| crystal | symmetry | case | functional | remark | result |
|---|---|---|---|---|---|
| β-phase PbF2(111) | - | ligand transfer F* + HCl → Cl* + HF, which hands Cl to a top Pb atom (originally bonded to 7 F), 1.35 nm² cell | r²SCAN+rVV10 | not checked against measurements; may include a rearrangement of the surface; other bonds change too | E_rxn, isolated reactants to isolated products -0.48 eV |
| Si(111), with one Cl on each top Si atom, then modified (Cl replaced by F: 7.8 per nm²) | - | recoil ejection of F from the surface, kick along the outward normal to the F atom, which has 1 F-Si bond to the surface and is outermost, 1.15 nm² cell at 0 K, one trajectory after a recoil of 6.741 eV | r²SCAN molecular dynamics | - | ΔE_pot at 6.85 fs 1.76 eV; ΔE_pot at 15.34 fs 3.55 eV; ΔE_pot at 26.68 fs 4.78 eV; ΔE_pot at 39.22 fs 5.50 eV; ΔE_pot at 58.15 fs 5.93 eV |
| reaction Pt(CH3)3Cp(g) + CH3CH(CH3)OH(g) → Pt(s) + CH3C(CH3)O(g) + 4 C2H2(g) + 4 H2(g) | - | - | r²SCAN+rVV10//rev-vdW-DF2 | this method missed its lab check, putting depositions too far uphill | ΔE_elec of reaction 10.23 eV; Gibbs free energy of reaction at 200 °C and 1 bar partial pressure of each gas 4.40 eV; Gibbs free energy of reaction at 300 °C and 1 bar partial pressure of each gas 3.42 eV; Gibbs free energy of reaction at 400 °C and 1 bar partial pressure of each gas 2.43 eV |
| V- and N-doped o-ZrO2 (Pca2₁), V on 12.5% of cation sites and N on 6.25% of anion sites | - | stress-free, one quasi-random Zr28V4O60N4 cell, uniform polarization reversal with the polar and spacer layers swapping roles | r²SCAN+rVV10 | the polar phase is strongly distorted; a more distorted form of the stress-free polar phase is lower | average volume per cation in the transition-state structure 33.87 Å³; calculated band gap (at the transition state) 2.12 eV |
| a shorted capacitor of polar (Pca21) Hf0.5Zr0.5O2 (001) between Ti-ended TiN(111) electrodes | - | 8 cation planes thick, ordered alloy, rock-salt TiN strained to fit the film, abrupt single-domain model, polarization counted from cubic fluorite, with 1/6 O removed for each outermost cation at its top interface, polarized away from the top interface | spin-polarized r²SCAN+rVV10 on geometries relaxed without spin | the same calculation in HSE06 missed its lab check; the film became distorted at an interface | electron Schottky barrier height with polarization pointing away from the interface 0.85 eV; E_C − E_F at the interface that the polarisation points towards 0.37 eV |
| bare (0001) surface of hexagonal La2O3 | - | band of the symmetric C-H stretch of CH3 bonded to N (one mode per cell) at the reacting site after the step SiMe3(NMe2) → SiMe3* + NMe2*, 1.2 nm² cell | PBEsol | the product may have lower forms | mean bond length ⟨r⟩ of the stretching bonds 1.114 Å |
| Al(N(CH3)2)3Cl adsorbed on Al/Cu-terminated η2-CuAl(001) (axes b < c < a) | - | - | RPBE//rev-vdW-DF2 | the same calculation in rev-vdW-DF2 missed its lab check | formation energy with Al(s), CH4(g), NH3(g), HCl(g) and H2(g) as reference species 3.84 eV |
| nickel monosilicide (NiSi) | Pnma, No. 62 | Nb_Si defect | PBEsol on r²SCAN geometries | not checked against measurements | defect formation energy of dissolved Nb, chemical potentials fixed by bulk Nb and bulk Si 2.02 eV |
| polar orthorhombic hafnium dioxide | Pca21, No. 29 | Ti_Hf defect, charge +1, spin 1/2, about C1 symmetry, nucleus: Hf with 7 O at 2.02 to 2.22 Å, 3.16 Å from the atom with the most spin | PBEsol on HSE06 geometries | a lower, rearranged state exists; the electron may be partly the host's own | Voronoi spin population of the atom -0.004 electrons |
| zircon (ZrSiO4) | - | P_Si–N_O complex, charge -2, Cs symmetry, local vibrational mode: the 3rd highest of 3, in a phonon gap | RPBE at r²SCAN's lattice | its lab check passed, but had no case like this | harmonic vibrational frequency 746 cm^-1 |
| oxygen-substituted layered hexagonal Al0.75Sc0.25N, held flat, with O on 6.25% of anion sites and charge-compensating vacancies on 2.08% of cation sites | - | clamped to the wurtzite phase's (0001) plane at 0% biaxial strain, one quasi-random Al35Sc12N45O3 cell | r²SCAN+rVV10 | not checked against measurements | lattice constant a 3.221 Å; cell parameter c 4.463 Å |
| α-AlF3(01-12) at its fivefold site | - | ligand transfer F* + AlCl(CH3)2 → Cl* + AlF(CH3)2, which hands Cl to a top Al atom (originally bonded to 5 F), 1.92 nm² cell | HSE06-D3(BJ)//r²SCAN+rVV10 | r2SCAN+rVV10 missed its lab check on barriers; a lower path may exist; no saddle was found; the ligand ends on another atom | activation barrier relative to the adsorbed state 2.25 eV |
| an N vacancy with added F near the interface of pseudomorphic Al0.25Ga0.75N on GaN(0001) | - | 1.6 Å into the Al0.25Ga0.75N from interface 2, the N face, (000-1), of GaN against Al0.25Ga0.75N | HSE06 | one site in one model; this method missed its lab check | Fermi level position above the GaN VBM where the stable charge state changes between +2 and 0 2.55 eV |
| Ge segregant at the N-terminated Cu(111)/WC-type TaN(0001) coincidence interface | - | substituting on the most open Cu site, one solute atom per 0.66 nm², matched at 4:3 surface cells, rotated by 30°, TaN strained by -0.6% and -0.6% | r2SCAN | not checked against measurements; an idealized interface, with no sites tried inside the TaN | E_seg vs. substitutional solute in bulk Cu (E_seg < 0: segregation favored) 0.11 eV |
| bixbyite yttrium(III) oxide | - | Ge_Y–Ge_Y complex, charge +2, on the Y site with 6 O at 2.25 to 2.33 Å, atom: O with 1 Ge at 1.82 Å and 3 Y at 2.44 to 2.58 Å, 1.8 Å from the defect | PBEsol ΔSCF on r²SCAN geometries | such values missed their lab check | O 1s binding energy shift with respect to the pristine bulk 1.37 eV |
| conversion of adsorbed AlH3F and adsorbed RuF4 into adsorbed RuHF4 and adsorbed AlH2F on Al/Ru-terminated RuAl(110) | - | - | rev-vdW-DF2 | this method missed its lab check; the path may rise further; only an estimate, as no saddle converged; further bonds break past the saddle | activation energy E_a (reference: reactants adsorbed separately) 0.32 eV |